Simulation summary

Ba$_{3}$NbAs$_{3}$O (Pnma, orthorhombic) by r2SCAN+rVV10 -> elastic modulus c$_{11}$ 88.5 GPa, elastic modulus c$_{12}$ 22.8 GPa, elastic modulus c$_{13}$ 16.0 GPa, elastic modulus c$_{22}$ 90.4 GPa, elastic modulus c$_{23}$ 29.3 GPa, elastic modulus c$_{33}$ 66.3 GPa
Co5Ga (C2/m) by r2SCAN -> elastic modulus c$_{44}$ 141 GPa, elastic modulus c$_{55}$ 68.0 GPa, elastic modulus c$_{66}$ 136 GPa, elastic modulus c$_{15}$ 49.6 GPa, elastic modulus c$_{25}$ 2.4 GPa, elastic modulus c$_{35}$ -54.4 GPa
CoGe (P6$_{3}$/mmc, hexagonal) by r2SCAN -> magnitude of C$_{Q}$(Ge) 17.3 MHz, position of the highest-frequency peak in the germanium NQR spectrum 2.89 MHz
IrAt$_{3}$ (C2/m, monoclinic) by r2SCAN+rVV10 -> mass density 9.63 g/cm^3, formation enthalpy with spin-orbit coupling 0.122 eV atom⁻¹